A Zn atom (bonded to 4 O at 1.94 to 2.06 Å) in amorphous InGaZnO_x (In/Ga/Zn molar ratio 1/2/1) (quenched, defect-free, sample ID 2) was studied in DFT-r2SCAN (remark: such values missed their lab check; a learned potential made the glass), where its C_Q(⁶⁷Zn) equals -18.3 MHz and its EFG asymmetry parameter η equals 0.78.

carbon ingress at the (10-10) face of ruthenium (C areal density 1.4 nm⁻², initial state: most stable surface site, final state: most stable subsurface site no deeper than 2.15 Å) was studied in RPBE on rescaled rev-vdW-DF2 geometries (remark: a lower route may have been missed), where its overall activation barrier E_a (not ZPE-corrected) equals 0.88 eV.

MgCp2 adsorbed on bare Cu(111) (molecular adsorption, coverage 1.14 nm⁻²) was studied in r²SCAN+rVV10 (remark: this method missed its lab check; partly dissociated, with a bond stretched by over 18%; at best metastable, as a reacted form is lower in r2SCAN+rVV10), where its adsorption energy, defined as E(adsorbate/surface) − E(surface) − E(free adsorbate) equals -0.98 eV.

Within DFT-HSE06, the point defect As_O in monoclinic gallia (charge +2, spin 1/2, on the O site with 3 Ga at a mean 1.91 Å, about C1 symmetry, nucleus: Ga with 3 O at 1.80 to 1.84 Å and 1 As at 2.31 Å, 2.31 Å from the atom with the most spin) (remark: this charge is never the stable one; the isotropic part lacks core polarization) is found to have a ⁶⁹Ga isotropic hyperfine coupling of -53.0 MHz and a b(⁶⁹Ga) (axial hf term, A∥ = a + 2b) of 1.67 MHz.